Calculated properties

Pd₄NiIn₅ (space group No. 123), (101) facet, slab thickness = 12.6 Å by DFT-PBEsol => surface energy 1.38 J/m2
Y₂Te₃ (yttrium(III) telluride) (space group No. 70), (001) facet, slab thickness = 19.3 Å by HISS (remark: doubtful: it includes the strain energy of another functional's geometry) => surface energy 0.40 J/m2
Pt3Cu (space group R-3m), (11-20) surface, 5.4 Å film by MEAM (force field) => surface energy 2.06 J/m2
TaRhNiCu (space group No. 119), (100) facet, slab thickness = 3.8 Å by WC (remark: doubtful: it includes the strain energy of another functional's geometry) => surface energy 2.93 J/m2
In₂Al₂PSb₃ (space group No. 8), (010) facet, slab thickness = 6.6 Å by DFT-HSE06 => surface energy 0.58 J/m2
HfZrN₂ (space group No. 187), (112̄0) facet, slab thickness = 4.7 Å by MACE-MPA-0 (machine-learned potential) => surface energy 2.24 J/m2
Co₆GaAl₅ (space group No. 65), (010) facet, slab thickness = 6.0 Å by r2SCAN+rVV10 => surface energy 2.70 J/m2
Ir₄Ni (space group No. 87), (100) facet, slab thickness = 14.9 Å by DFT-HSE06 (remark: doubtful: it includes the strain energy of another functional's geometry) => surface energy 3.45 J/m2
MoGe₂ (molybdenum digermanide) (space group No. 180), (0001) facet, slab thickness = 9.0 Å by PET-OMat-S (machine-learned potential) => surface energy 1.14 J/m2
YIrSi₃ (space group No. 107), (100) facet, slab thickness = 8.3 Å by BLYP (remark: doubtful: it includes the strain energy of another functional's geometry) => surface energy 0.68 J/m2
Rh₂CoSe₆ (space group No. 12), (100) facet, slab thickness = 9.1 Å by DFT-r2SCAN => surface energy 0.72 J/m2
SrNiO₃ (strontium nickelate) (space group No. 186), (101̄0) facet, slab thickness = 9.3 Å by PET-OMAD-S+D3(BJ) (machine-learned potential) => surface energy 0.99 J/m2